DFT results

At the DD-PBE0 on HSE06 geometries level, Cu incorporated on the Ga sublattice (Cu(Ga)) in α-GaN (charge -1, spin 1/2, about Cs symmetry, nucleus: N with 3 Ga at 1.90 to 1.91 Å and 1 Cu at 2.05 Å, 2.05 Å from the atom with the most spin) shows an isotropic ¹⁴N hyperfine coupling a of 2.59 MHz, an axial ¹⁴N hyperfine coupling b (A∥ = a + 2b) of 1.83 MHz, a quadrupole coupling eQVzz/h of ¹⁴N of -1.14 MHz and a net spin on the atom (in its Voronoi cell) of 0.030 electrons. According to PBEsol on HSE06 geometries, Y incorporated on the Si sublattice (Y(Si)) in β-Si₃N₄ (#176) (charge +1, spin 1, about Cs symmetry, nucleus: N with 2 Si at 1.78 Å, with the most spin) has an isotropic ¹⁴N hyperfine coupling a of 26.7 MHz, an axial ¹⁴N hyperfine coupling b (A∥ = a + 2b) of -15.4 MHz, a quadrupole coupling eQVzz/h of ¹⁴N of -2.29 MHz and a net spin on the atom (in its Voronoi cell) of 1.231 electrons.